Calculated properties

SevenNet-l3i5+D3(BJ) (machine-learned potential) predicts that Cu2GeS3TeZn in Cm (shear strain of +4.5% between the [001] and [010] directions) has an energy relative to the unstrained cell of 2.821 meV/atom and a shear stress of 1.007 GPa.